Simulation summary

Within r²SCAN+rVV10, BaCa₂MgTe₄ (Cmcm) is found to have a B0 of 36 GPa.

Within r²SCAN, Ca₂ZnIn₃ (Pmm2) is found to have a ρλ figure of merit along the worst transport axis of 27.3 ×10⁻¹⁶ Ω m².

Within r²SCAN+rVV10, La₂IrS (R3̄m) is found to have an elastic stiffness constant C11 of 132 GPa, an elastic stiffness constant C12 of 52.3 GPa, an elastic stiffness constant C13 of 60.2 GPa, an elastic stiffness constant C33 of 127 GPa, an elastic stiffness constant C44 of 38.8 GPa and an elastic stiffness constant C14 of 13.3 GPa.

Within r²SCAN, NaMnZrS3 (Cmcm) is found to have a ⟨q_Bader⟩(Na) of 0.89 e, a ⟨q_Bader⟩(Mn) of 0.98 e, a ⟨q_Bader⟩(Zr) of 1.98 e and a ⟨q_Bader⟩(S) of -1.28 e.

Within r²SCAN, Tl₃MoO₃F₃ (R3) is found to have a V/N of 18.4 Å^3/atom.

Tl₃PaPu₂S₆ (C2/m) was studied in r²SCAN+rVV10, where its net spin moment equals 0.00 Bohr magnetons per atom.

Within r²SCAN, PdPt₂Ga₂ (R3̄m) is found to have an average Bader volume of Pd of 15.3 Å³, an average Bader volume of Pt of 18.8 Å³ and an average Bader volume of Ga of 10.8 Å³.

Ba₄AlSb₄ (P4₂/nmc) was studied in r²SCAN+rVV10, where its average Bader volume of Ba equals 31.1 Å³, its average Bader volume of Al equals 10.5 Å³ and its average Bader volume of Sb equals 55.4 Å³.

Within r²SCAN, Hf₄CuAg (P4/mmm) is found to have an optical absorption per unit volume of a small spherical particle in water between 400 and 700 nm of 12 μm²/μm³ and an optical absorption per unit volume of a small spherical particle in water between 700 and 1350 nm of 5.1 μm²/μm³.

Within r²SCAN, Mg₁₄VZn (P6̄m2) is found to have a V/N of 21.3 Å^3/atom.

Within r²SCAN, Ca₂Au₉Sn (R3̄m) is found to have a per-atom electron population of the occupied Au(5d) states of 9.8, a mean energy of the filled gold 5d states measured from the Fermi level of -4.58 eV, a per-atom electron population of the occupied Sn(5s) states of 1.9, a mean energy of the filled tin 5s states measured from the Fermi level of -6.47 eV, a per-atom electron population of the occupied Sn(5p) states of 2.7 and a mean energy of the filled tin 5p states measured from the Fermi level of -2.53 eV.

Within r²SCAN+U+rVV10, Li2SnVBr6 (R3) is found to have a per-atom electron population of the occupied Sn(5s) states of 2.0, a mean energy of the filled tin 5s states measured from the valence band edge of -5.35 eV, a per-atom electron population of the occupied Sn(5p) states of 1.4, a per-atom electron population of the occupied V(3d) states of 3.6, a mean energy of the filled vanadium 3d states measured from the valence band edge of -0.81 eV and a per-atom electron population of the occupied Br(4p) states of 5.5.